fluorinated monoclinic HfO<sub>2</sub>(-111) surface (18.3 F/nm²), C atom (bonded to H and 2 C; one of 4 alike) of intact adsorbed benzotriazole, coverage 0.76 × 10¹⁴ cm⁻²; PBEsol ΔSCF on r²SCAN+rVV10 geometries (remark: its lab check passed, but had no case like this; the surface is metastable, as it has a lower form; a bond of the surface opens); C 1s core-level binding energy (CLBE, from the surface's pre-adsorption vacuum level, aligned to one measured peak) 291.69 eV
α-cristobalite SiO<sub>2</sub> (101) with silanol number α<sub>OH</sub> = 4.9 nm⁻² (single silanols), C atom (in a molecule with no bond to the surface; bonded to 3 H and C; one of 4 alike) of intact adsorbed Pd(acac)2, coverage 0.61 × 10¹⁴ cm⁻²; r²SCAN ΔSCF on r²SCAN+rVV10 geometries (remark: its lab check passed, but had no case like this); C 1s core-level binding energy (CLBE, from the surface's pre-adsorption vacuum level, aligned to one measured peak) 290.71 eV
amorphous Al<sub>2</sub>O<sub>3</sub> surface with OH at an areal density of 7.2 nm⁻², C atom (bonded to N and 3 C; one of 2 alike) of intact adsorbed W(NtBu)2(NMe2)2, coverage 0.45 × 10¹⁴ cm⁻²; PBEsol ΔSCF on r²SCAN+rVV10 geometries (remark: its lab check passed, but had no case like this; one small patch, and a learned potential made the glass; the surface is metastable, as it has a lower form; at best metastable, as a reacted form is lower); C 1s core-level binding energy (CLBE, from the surface's pre-adsorption vacuum level, aligned to one measured peak) 291.17 eV
bare monoclinic ZrO2(-111), C atom (in C2H5; bonded to 3 H and C, and to Zr of the surface) of the adsorbed product of the step ZnEt* → Zn* + Et* (earlier: ZnEt2 dissociates at its bond to Et), coverage 0.75 per nm²; PBEsol ΔSCF on r²SCAN+rVV10 geometries (remark: its lab check passed, but had no case like this; the product may have lower forms); C 1s core-level binding energy (CLBE, from the surface's pre-adsorption vacuum level, aligned to one measured peak) 289.54 eV